Calculated properties

According to HSE06, strontium tungstate in P4/nbm has a calculated E_g^dir of 5.36 eV, a calculated E_g (with SOC) of 5.34 eV and a calculated lowest direct bandgap including spin-orbit interaction of 5.34 eV.
According to HSE06, CsMnS2 in C2/c has a calculated E_g^dir of 1.34 eV.
At the HSE06 level, NaLi2PSe4 in I-42m shows a calculated E_g^dir of 2.38 eV and a calculated E_g (with SOC) of 2.34 eV.
At the r2SCAN level, HgO6Ru2 in P-31m shows a calculated E_g^dir of 0.43 eV and a calculated E_g (with SOC) of 0.33 eV.
According to r2SCAN+rVV10, C12H38CuO14S8 in P-1 has a calculated E_g^dir of 1.29 eV.
At the HSE06 level, CaCs2Sb2Sr in P-4m2 shows a calculated E_g^dir of 2.27 eV, a calculated E_g (with SOC) of 2.09 eV and a calculated lowest direct bandgap including spin-orbit interaction of 2.13 eV.
At the r2SCAN level, 21H-SiC in P3m1 shows a calculated E_g^dir of 3.13 eV. Measurements on SiC (3C, F-43m) find a smallest direct gap of 6.0 eV (298 K).
According to HSE06, RaPuO4(OH)·H2O in P-1 has a calculated E_g^dir of 3.64 eV.